Simulation summary

[transition-state theory on ωB97M-V//r2SCAN+rVV10] methyl-functionalized amorphous SiO₂ (model of SiOCH) with 2.8 Si-CH₃/nm² and 1.4 OH/nm², reaction CF3COOH → C2HO2F3(CH3)* (in which the surface's Si-C bond parts, with what it took from the surface in brackets), 1.45 nm² cell, gas at 10 Pa (remark: r2SCAN+rVV10 missed its lab check on sticking probabilities; one patch of a glass that a learned potential made; the slab may have a lower form; with estimated vibrations): log10 of the rate constant of the reaction from the adsorbed state in s⁻¹ (250 °C) = -15.1